[HSE] CaSc2S3 (P-3m1): theoretical band gap = 0.00 eV
[HSE] HoCrBr6 (C2) (remark: 4f levels left out): theoretical band gap = 3.01 eV
[r²SCAN] MgAu7 (Fm-3m): theoretical band gap = 0.00 eV
[HSE] ZnNi3O7 (R-3): theoretical band gap = 2.68 eV
[HSE] C16H19NO3 (P-1): theoretical band gap = 4.81 eV
[HSE] Sr2Pd6Si (R-3m): theoretical band gap = 0.00 eV
[HSE] ordered Ag2Te0.5Se0.5 (C2/c): theoretical band gap = 0.00 eV
[r²SCAN] Mg2UO2(PO4)2 (C2/m): theoretical band gap = 2.17 eV
[HSE] LiMnInBr4 (P21/m): theoretical band gap = 4.06 eV
[HSE] MnGa2Br4Cl4 (C2/m): theoretical band gap = 4.22 eV
[r²SCAN] KTaF6 (P42/mcm): theoretical band gap = 7.10 eV
[r2SCAN+rVV10] Hg2SnF6 (P-1): theoretical band gap = 2.65 eV
[HSE] Y2Zr2S7 (Imm2): theoretical band gap = 0.58 eV
[HSE] Hf2CBrCl (P3m1): theoretical band gap = 0.00 eV
[HSE] LaTaN3 (C2/m): theoretical band gap = 1.81 eV
[HSE] LuYS3 (Cmcm): theoretical band gap = 1.57 eV
[HSE] GaTi3VSe8 (R3m): theoretical band gap = 0.48 eV
[HSE] Sr3Mn2GaO9 (P-3m1): theoretical band gap = 0.00 eV
[HSE] C10H9NO6 (P-1): theoretical band gap = 4.22 eV
[HSE] KLaTe2 (R-3m): theoretical band gap = 2.20 eV
[r2SCAN+U+rVV10] Tl3TiCl6 (P21/c): theoretical band gap = 1.68 eV
[r2SCAN+rVV10] Cs4Al2S5 (P-1): theoretical band gap = 3.55 eV
[r²SCAN] Ti6Rh7Al16 (Fm-3m): theoretical band gap = 0.00 eV
[HSE] MgMn3Se4 (Pmn21): theoretical band gap = 3.18 eV